First-principles data

When rhombohedral Zn<sub>7</sub>S<sub>4</sub>Se<sub>3</sub> [R3m, rhombohedral] is calculated with AK13, the hole mass (harmonic mean over directions) is 0.580 m_e.
When cubic Zr<sub>6</sub>AgGa [Pm-3, cubic] is calculated with r2SCAN meta-GGA, the phonon-limited resistivity at 300 K is 56.9 μΩ cm.
When EuGe2-type barium disilicide is calculated with GGA-PBEsol, the density of states within about 0.2 eV of the Fermi level is 0.381 states/eV per atom, the mean Fermi velocity is 5.747 10⁵ m/s, the Drude plasma energy (mean over directions) is 4.140 eV, the Drude plasma energy (in the basal plane) is 4.427 eV, the Drude plasma energy (along c) is 3.495 eV and the resistivity times mean free path, ρλ (mean over directions) is 19.97 10⁻¹⁶ Ω m².
We ran HSE06 hybrid DFT on orthorhombic Sr<sub>2</sub>ZnNi<sub>3</sub>Si<sub>4</sub>N<sub>2</sub> [C222, orthorhombic] and found that its theoretical band gap is 0.00 eV.
When triclinic SrAgBr<sub>6</sub> [P-1, triclinic] is calculated with PET-OMAD-S (machine-learned potential), the formation energy is -1.01 eV/atom.
When hexagonal perovskite Ba<sub>5</sub>Ta<sub>4</sub>O<sub>15</sub> (biaxially strained by +2% in the (0001) plane) is calculated with GGA-PBEsol, the lowest optical phonon at the zone centre (negative if imaginary) is 53.70 cm⁻¹, the mean electronic relative permittivity is 4.825, the long-wavelength refractive index (mean over directions) is 2.197 and the birefringence (extraordinary less ordinary index) is -0.135.
We ran GGA-PBEsol on monoclinic TiRh [P2/m, monoclinic] and found that its density of states within about 0.2 eV of the Fermi level is 0.940 states/eV per atom.
We ran DFT-LDA on trigonal TiSi<sub>5</sub>C<sub>6</sub> [P3m1, trigonal] and found that its theoretical smallest direct gap is 1.459 eV.
When orthorhombic Zr<sub>2</sub>TiVAs<sub>2</sub> [Immm, orthorhombic] is calculated with PBEsol+DMFT, the theoretical band gap is 0.00 eV.
We ran GGA-PBEsol on cubic RbNaTa<sub>2</sub>O<sub>6</sub> [Fm-3m, cubic] (fixed KNaTa<sub>2</sub>O<sub>6</sub> cell) and found that its theoretical band gap is 2.14 eV.
We ran r2SCAN meta-GGA on monoclinic NbW<sub>4</sub>Mo [C2/m, monoclinic] (pressurized to 2 GPa) and found that its volume is 16.0 Å³/atom.
We ran PET-OMAD-S (machine-learned potential) on LuZnAl [Imma] and found that its volume is 18.0 Å³/atom.
We ran r2SCAN meta-GGA on monoclinic Sn<sub>2</sub>SSe<sub>3</sub> [C2, monoclinic] and found that its mean electron effective mass is 0.29 m_e.
We ran MS-PBEl on trigonal HfMoS<sub>3</sub>Te [P3m1, trigonal] and found that its density of states within about 0.2 eV of the Fermi level is 0.577 states/eV per atom.
When tetragonal Mn<sub>3</sub>Ni<sub>2</sub> [P4/mmm, tetragonal] is calculated with GGA-PBEsol (remark: doubtful), the lowest optical phonon at the zone centre (negative if imaginary) is 83.46 cm⁻¹.
We ran optB88-vdW on monoclinic Sr<sub>2</sub>AgIn<sub>3</sub> [Cm, monoclinic] and found that its density of states within about 0.2 eV of the Fermi level is 0.515 states/eV per atom.